First-principles data

formula & symmetry & system & functional & result \\
\hline
BiInO$_2$ & #194 & (10$\bar{1}$1) face, top layer half a plane of In, then O & r2SCAN meta-GGA & surface relaxation Δz of the outer In atoms (relative to the slab center, outward positive) 0.00 angstrom \\
CuGaSeS & I212121 & (101) surface, ending in Se over Ga, from the bulk band edges & HSE06 hybrid DFT & VBM depth below vacuum 5.7 eV \\
antifluorite AsRh$_2$ & - & (110) face, top layer AsRh2, then AsRh2 & r2SCAN meta-GGA & direction-averaged surface stress (tensile positive) 2.2 N/m \\
BO$_2$SeY & #36 & Se on the B site & HSE06 hybrid DFT & trap level E$_t$ − E$_v$ (−1/−3) 2.41 eV; trap depth E$_c$ − E$_t$ (−1/−3) 0.87 eV \\